Simulation summary

With DFT (r2SCAN), we obtain for the (001) face of tetragonal Ce2CoIn8 (#123) (top layer 2 In, then CeIn) a work function of 4.16 eV. With DFT (r2SCAN), we obtain for the (010) face of orthorhombic TiCuIn (#63) (top layer TiIn, then Cu) a work function of 4.06 eV. With DFT (r2SCAN), we obtain for the (001) face of orthorhombic RhCuGa2 (#67) (top layer Ga, then Rh) a work function of 4.95 eV. Calculations on the (110) face of orthorhombic Rh8Zn5B4 (#65) (top layer B, then Rh) with DFT (r2SCAN) yield a work function of 5.06 eV.